1. amorphous HfO2 with 6.7 OH/nm², reaction O-H* + Hf(NMe2)4 → O-Hf(NMe2)3* + HNMe2 (Hf(NMe2)4 = tetrakis(dimethylamido)hafnium) at a full inhibitor layer of 1-octanethiol (bound by OctSH + OH* → C8H17S* + H2O; 4.2 per nm²), less one molecule per cell,, lateral cell area 1.19 nm², under 10 Pa of gas: transition-state theory on rev-vdW-DF2//r²SCAN+rVV10 (remark: not checked against measurements; a surface atom is drawn up, over an unknown barrier; an unconfirmed saddle; one patch of a glass that a learned potential made; the separated products may be too high; with estimated vibrations) log10 of the site-normalized net reaction rate in s⁻¹ at 150 °C, with competing channels neglected -19.0, log10 of the site-normalized net reaction rate in s⁻¹ at 250 °C, with competing channels neglected -16.4, log10 of the site-normalized net reaction rate in s⁻¹ at 350 °C, with competing channels neglected -14.6
2. pristine W(110), reaction Hf(NMe2)4 → Hf(NMe2)3* + NMe2* (Hf(NMe2)4 = tetrakis(dimethylamido)hafnium) at a full inhibitor layer of octylphosphonic acid (bound by OctPO3H2 → PC8H18O3* + ½ H2; 5.4 per nm²), less one molecule per cell,, lateral cell area 1.48 nm², under 10 Pa of gas: transition-state theory on r²SCAN+rVV10 (remark: not checked against measurements; a surface atom is drawn up, over an unknown barrier; from a constrained structure, not a true saddle; the final products' energy is unknown; the inhibitors move aside, over an unknown barrier; the reference layer relaxed to a lower form; with estimated vibrations) log10 of the site-normalized net reaction rate in s⁻¹ at 150 °C, with competing channels neglected -120.0, log10 of the site-normalized net reaction rate in s⁻¹ at 250 °C, with competing channels neglected -98.4, log10 of the site-normalized net reaction rate in s⁻¹ at 350 °C, with competing channels neglected -83.8
3. bare Cu(111), reaction [C4H9O3P]H* + Hf(NEtMe)4 → [C4H9O3P]Hf(NEtMe)3* + HNEtMe (Hf(NEtMe)4 = tetrakis(ethylmethylamido)hafnium) at a full inhibitor layer of butylphosphonic acid (bound by BuPO3H2 → PC4H10O3* + ½ H2; 5.4 per nm²), less one molecule per cell,, 1.48 nm² cell, gas at 10 Pa: transition-state theory on rev-vdW-DF2//r²SCAN+rVV10 (remark: not checked against measurements; a chelated product may be lower; a product has no bond to the surface, and might desorb; the reference layer relaxed to a lower form; the separated products may be too high; with estimated vibrations) log10 of the desorption rate constant of the gaseous product in s⁻¹ at 250 °C 11.4
4. methylated amorphous SiO2 with 2.8 Si-CH3/nm² and 1.4 OH/nm² (model of SiOCH), reaction O-H* + NiCp2 → O-Ni(C5H5)* + CpH (NiCp2 = bis(cyclopentadienyl)nickel) at a full inhibitor layer of (dimethylamino)trimethylsilane (bound by SiMe3(NMe2) + H* → SiC3H9* + C2H7N; 0.7 per nm²), 1.45 nm² surface unit cell: r²SCAN+rVV10 (remark: not checked against measurements; one patch of a glass that a learned potential made; the slab may have a lower form) apparent barrier (transition state vs. separated reactants) 0.99 eV, activation energy from the adsorbed state 1.56 eV, ETS(inhibited) − ETS(uninhibited), each at its best site 0.75 eV, adsorbed-product state energy with respect to the isolated reactants 0.25 eV, ΔE_rxn (separated reactants → separated products) 0.95 eV
5. bare TiN(100) surface, H2 adsorbed on a full inhibitor layer of butanal (bound by butanal → C4H7O* + ½ H2; 5.6 per nm²), 1.78 nm² surface unit cell: optB88-vdW//r²SCAN+rVV10 (remark: r2SCAN+rVV10 missed its lab check on layers' densities and losses) non-dissociative adsorption energy (negative if bound) -0.08 eV
6. Ru(0001) with O adatoms occupying 25% of the hcp hollow sites in a (2×2) array, reaction [C4H9S]* + HfCl4 → Cl* + [C4H9S]HfCl3* at a full inhibitor layer of butanethiol (bound by BuSH → C4H9S* + ½ H2; 5.7 per nm²), less one molecule per cell,, 1.76 nm² surface unit cell: rev-vdW-DF2//r²SCAN+rVV10 (remark: not checked against measurements; the reference layer relaxed to a lower form; the top may be a constrained point on the way into the layer) apparent barrier (transition state vs. separated reactants) 1.74 eV